Calculated properties

AbA/BcB/CaC/AbA/BcB-stacked 5L MoS2 (anion positions in capital letters, lowest atomic plane first) was studied in r2SCAN+rVV10 (remark: not checked against measurements), where its valence band maximum relative to the vacuum above (at Γ) equals -5.605 eV, its share of the valence band maximum on layer 1 from the bottom equals 1 %, its share of the valence band maximum on layer 2 from the bottom equals 9 %, its share of the valence band maximum on layer 3 from the bottom equals 30 %, its share of the valence band maximum on layer 4 from the bottom equals 44 % and its share of the valence band maximum on layer 5 from the bottom equals 16 %.
The point defect Sb_{Sc} in scandium trialuminide (Pm-3m, no. 221) was studied in RPBE (remark: not checked against measurements), where its formation energy relative to that of Sb's most stable site (extreme Al-rich limit, where a native defect costs no energy) equals 0.66 eV, its formation energy relative to that of Sb's most stable site (extreme Sc-rich limit, where a native defect costs no energy) equals 3.63 eV and its formation energy relative to that of Sb's most stable site (chemical potentials midway between their two extremes) equals 2.15 eV.
Ca2Pd2Cd (Immm) (r2SCAN structure, axes a < b < c) was studied in PBEsol + Boltzmann transport with a constant mean free path (remark: the same calculation in r2SCAN missed its lab check), where its apparent carrier density from the size of the mean Hall coefficient at 295 K equals 31.0 ×10²² cm⁻³ and its Hall mobility at 295 K per nm of mean free path equals 0.142 cm²/(V s).
Within r2SCAN, the Σ3 (552)/(112)[1-10] asymmetric tilt grain boundary in bcc Ta (remark: may depend on the cell's size) is found to have a shortest Ta-Ta distance of 2.59 Å.
Within ωB97M-V//r2SCAN+rVV10, HCOOH adsorbed on hydroxylated monoclinic HfO2(-111), with 2.3 terminal OH and 2.3 bridging OH per nm² (coverage 0.76 per nm², reacted: split into CHO2 (on Hf) and H (on O), 1 O-H bond opened) (remark: not checked against measurements; other products may be lower) is found to have a reactive adsorption energy from the gas (negative if exothermic) of -2.53 eV.
The reaction Ru(EtCp)2 → C14H17Ru* + H* (by C-H scission; Ru(EtCp)2 = bis(ethylcyclopentadienyl)ruthenium) on Mo native oxide, modeled as a-MoO3 with 4.1 OH/nm² (1.46 nm² supercell) was studied in HSE06-D3(BJ)//r2SCAN+rVV10 (remark: r2SCAN+rVV10 missed its lab check on barriers; a lower path may exist; an electron probably moves on adsorption; its electronic state is in doubt; one patch of a glass that a learned potential made; the adsorbed molecule is an ion), where its activation barrier (from the adsorbed state) equals 1.61 eV.
Within transition-state theory on optB88-vdW//r2SCAN+rVV10, the reaction CoCp2 → Co(C5H5)* + C5H5* (CoCp2 = bis(cyclopentadienyl)cobalt) at a full inhibitor layer of acetylacetone (enol) (bound by Hacac → C5H7O2* + ½ H2; 2.7 per nm²) on Cu(111) (clean surface) (surface cell area 1.48 nm², p = 10 Pa) (remark: not checked against measurements; a spectator ligand has slipped on or left its metal; from a constrained structure, not a true saddle; the inhibitors move aside, over an unknown barrier; the product can fall back, so it assumes a further step that takes 1 s; with estimated vibrations) is found to have a log10 of the net rate per site in s⁻¹, ignoring competing reactions (150 °C) of -11.5, a log10 of the net rate per site in s⁻¹, ignoring competing reactions (250 °C) of -11.4 and a log10 of the net rate per site in s⁻¹, ignoring competing reactions (350 °C) of -11.9.
Within r2SCAN+rVV10, α-SiO2(0001) (quartz, bare siloxane termination + 2.8 adsorbed HBr per nm²) (1.44 nm² surface cell) (remark: a rebuilt layer, which a real surface needn't reach; from a provisional projection) is found to have a mean ICOHP of the intact back bonds to Si before the modification (surface O bonded to 1 H of the added atoms) of -8.97 eV and a mean ICOHP of the intact back bonds to Si after the modification (surface O bonded to 1 H of the added atoms) of -9.32 eV.
Within r2SCAN+rVV10, La-substituted wurtzite Zn0.67Mg0.33O (cation-site fraction 12.5%) with compensating cation vacancies (cation-site fraction 6.25%) (zero stress, one Zn23Mg16La6O48 special quasirandom structure (SQS)) (remark: not checked against measurements) is found to have an electromechanical coupling kt² of 10.8 %.
Within CCSD(T)//ωB97X-D3(BJ), formation of rearranged SiH3O⁺ from Al(OSiH3) by electron impact in the gas phase (other products: Al + 2e⁻) (remark: not checked against measurements) is found to have a thermochemical threshold energy at 0 K of 12.14 eV.
Within r2SCAN+rVV10, the etch step *AlF2 + *O + HF(g) + H2O(g) → *AlF2-F + *O-H + H2O(g) (HF splitting its H-F bond over AlF2 and O, with H2O as the proton's relay) on a-Al2O3 surface at a coverage of 7.2 F nm⁻² (initial coordination shell of the Al atom at the site: 2 F at 1.65 and 1.72 Å, 2 O at 1.79 and 1.82 Å, supercell area 1.11 nm²) (remark: one patch of a glass that a learned potential made; one site of one small amorphous model; the surface is metastable, as it has a lower form) is found to have a zero-point correction to the co-adsorption energy of both molecules before reaction of 0.19 eV.
Within r2SCAN, an In atom (bonded to 6 O; 3.23 Å from the defect) at interstitial H (charge -1; as H on metal; nearest metals In at 1.8 Å, Zn at 2.3 Å, Zn at 2.7 Å, Zn at 2.9 Å and Zn at 3.0 Å) in amorphous In-Zn oxide (In:Zn = 1:1) (remark: such values missed their lab check, which had only other elements; a learned potential made the glass; usually not the lowest form at this charge; includes a lasting rearrangement of the glass) is found to have a quadrupole coupling C_Q of ¹¹⁵In of 233 MHz and a field-gradient asymmetry η of 0.56.
Within PBE0-D3(BJ)//ωB97X-D3(BJ), the gas-phase ion-pair formation e⁻ + W(vinyl)F5 → W(vinyl)F4⁺ + F⁻ + e⁻ (remark: not checked against measurements) is found to have a thermochemical threshold energy at 0 K of 9.08 eV.
Within PBE0-D3(BJ)//ωB97X-D3(BJ), the CoH2 + O⁺ + 2e⁻ channel in the electron ionization of gas-phase Co(O)H2 (remark: not checked against measurements; the double hybrid and the other functionals disagree; a species has a lower, rearranged form; the neutral has a lower form) is found to have a thermochemical threshold energy at 0 K of 16.58 eV.
Within RPBE on rescaled r2SCAN geometries, F bound to the Al vacancy in AlMo3 (Pm-3n, no. 223) (remark: not checked against measurements) is found to have a log10 of the vacancies per host atom needed to trap half of the F (100 °C) of -35.6, a log10 of the vacancies per host atom needed to trap half of the F (400 °C) of -20.1 and a log10 of the vacancies per host atom needed to trap half of the F (800 °C) of -12.9.
a 5-layer stack of WS2 in AbA CaC AbA BaB AbA stacking (anion positions in capital letters, lowest atomic plane first) was studied in LDA (remark: not checked against measurements), where its lattice constant (fixed at the lone layer's) equals 3.131 Å, its electrostatic potential step (vacuum above minus below) equals 0.8 mV and its out-of-plane 2D polarization (positive upward) equals 0.007 pC/m.
the gas-phase reaction YFCl2 → YCl2 + F was studied in ωB97M(2)//PBE0-D3(BJ) (remark: not checked against measurements), where its bond dissociation enthalpy at 298 K equals 651.3 kJ/mol.
A Ga atom (bonded to 4 O; to 5 O without the defect; 2.50 Å from the defect) at interstitial H (charge -1; as H on metal; nearest metals Zn at 1.7 Å, Zn at 2.1 Å, Ga at 2.5 Å, In at 3.2 Å and Zn at 3.4 Å) in a-InGaZnO (In:Ga:Zn = 1:3:2) was studied in r2SCAN (remark: such values missed their lab check; a learned potential made the glass; usually not the lowest form at this charge), where its quadrupole coupling C_Q of ⁷¹Ga equals 33.4 MHz and its field-gradient asymmetry η equals 0.32.
Within RPBE-D3//r2SCAN+rVV10, MgCp2 adsorbed on bare β-Ga2O3(010) (non-dissociative adsorption, θ = 0.73 nm⁻²) (remark: not checked against measurements; partly dissociated, with a bond stretched by over 18%; the surface is metastable, as it has a lower form) is found to have an adsorption energy (negative if bound) of -2.92 eV.
Within RPBE on PBEsol geometries, 1/2⟨111⟩ edge dislocation with an H interstitial in tungsten (Im-3m, no. 229) (dislocation with b = 1/2⟨111⟩ lying along ⟨112⟩ in the (110) slip plane, defect–image distance 7.7 Å along the line) (remark: the same calculation in r2SCAN missed its lab check) is found to have a binding energy to the dislocation (positive if they attract) of 0.83 eV.
A Ga atom (bonded to 4 O; 2.07 Å from the defect) at an O vacancy (charge +2; the missing O was bonded to 3 In and 1 Ga; nearest metals Ga at 2.1 Å, In at 2.3 Å, In at 2.6 Å, In at 2.6 Å and Ga at 3.3 Å) in amorphous InGaZnO4 with a low mass density of 5.53 g cm⁻³ was studied in r2SCAN (remark: not checked against measurements; a learned potential made the glass; includes a lasting rearrangement of the glass; without the cell's charged background, about 0.2 eV higher per unit of positive charge; with the core hole its sign may differ), where its initial-state Ga 1s binding-energy shift (relative to its element's mean in the defect-free film) equals 0.74 eV and its initial-state Ga 1s binding-energy shift (relative to the same atom without the defect) equals 0.46 eV.
Within B2GP-PLYP-D3(BJ)//ωB97X-D3(BJ), the gas-phase ion-pair formation e⁻ + RhMe(CO)3 → Rh(CO)3⁺ + CH3⁻ + e⁻ (remark: not checked against measurements) is found to have a thermochemical threshold energy at 0 K of 10.07 eV.
C bound to a monovacancy in nickel (Fm-3m, no. 225) (ferromagnetic host, carbon adjacent to 6 nickel atoms, counting the energy to form the vacancy, supplied by CH4 giving off H2) was studied in r2SCAN on rescaled RPBE geometries (remark: not checked against measurements; this functional tends to overestimate metals' moments), where its solution energy (without zero-point energy) equals 3.78 eV and its solution energy (with zero-point energy from RPBE) equals 3.23 eV.
the gas-phase dissociation GeMeBr3 → GeBr3 + CH3 was studied in ωB97M-V//ωB97X-D3(BJ) (remark: not checked against measurements), where its bond dissociation energy at 0 K equals 3.18 eV.
the gas-phase dissociative electron attachment e⁻ + RuCl3 → RuCl2 + Cl⁻ was studied in r2SCAN-D4//ωB97X-D3(BJ) (remark: not checked against measurements), where its thermochemical threshold energy at 0 K equals -0.78 eV.
Within PBEsol on r2SCAN+rVV10 geometries, a free-standing (110) film of 6 cation layers cut from tetragonal (P42/nmc) Hf0.5Zr0.5O2 (indexed on a 3.6 × 3.6 × 5.2 Å cell, Hf and Zr in alternate planes, with 1 HF taken up on each face per 26 Å² cell) (remark: not checked against measurements; it may have no barrier to the lower form; sensitive to the arrangement of H; only metastable) is found to have a magnitude of the difference between its faces' vacuum levels of 0.01 eV.
the gas-phase reaction Co(iPr-amd)2 → Co(iPr-amd) + iPr-amd (iPr-amd: N,N'-diisopropylacetamidinate) was studied in ωB97M(2)//PBE0-D3(BJ) (remark: not checked against measurements), where its reaction enthalpy at 298 K equals 404.3 kJ/mol.
Within r2SCAN, interstitial Re in Al6Re (Cmcm) (remark: a host atom left its site as it relaxed; may depend on the cell's size; another form has nearly the same energy) is found to have a relaxation volume (224-site supercell) of 9.2 Å³ and a distance from the defect atom to the nearest Al atom of 2.48 Å.
C trapped at a vacancy of Si in Ni3Si (Pm-3m) (C next to 4 Ni, including the vacancy's formation, C taken from CH4 with release of H2, removed Si referred to the pure element) was studied in PBEsol on rescaled r2SCAN geometries (remark: not checked against measurements), where its solution energy (without zero-point energy) equals 5.95 eV and its solution energy (with zero-point energy from r2SCAN) equals 5.39 eV.
N2/HfSi(210) (Si termination, lattice parameters b < c < a) was studied in detailed balance with unit sticking on optB88-vdW//rev-vdW-DF2 (remark: the same calculation in rev-vdW-DF2 missed its lab check on binding energies), where its log10 of the desorption rate constant in s⁻¹ (200 °C) equals 7.5, its log10 of the desorption rate constant in s⁻¹ (300 °C) equals 8.7 and its log10 of the desorption rate constant in s⁻¹ (400 °C) equals 9.6.
an isolated pair of neutral Cr and Ge atoms (lowest electronic state found, classical scattering by the repulsive part of the potential, by centre-of-mass energy) was studied in scalar-relativistic LDA (remark: not checked against measurements), where its momentum-transfer cross section (at 100 eV) equals 3.61 Å², its momentum-transfer cross section (at 300 eV) equals 2.21 Å², its momentum-transfer cross section (at 1000 eV) equals 1.13 Å² and its momentum-transfer cross section (at 3000 eV) equals 0.579 Å².
Within HSE06 on r2SCAN geometries, a Zn atom (bonded to 4 O; 3.57 Å from the defect) at an O vacancy holding one H (charge +1; as H on metal; the missing O was bonded to 2 Ga and 2 Zn; nearest metals Zn at 1.6 Å, Zn at 1.9 Å, Ga at 3.1 Å, Zn at 3.1 Å and Ga at 3.2 Å) in amorphous Ga-Zn mixed oxide with a molar Ga-to-Zn ratio of 1:1 (remark: such values missed their lab check; a learned potential made the glass; includes a lasting rearrangement of the glass) is found to have a quadrupole coupling C_Q of ⁶⁷Zn of 15.4 MHz.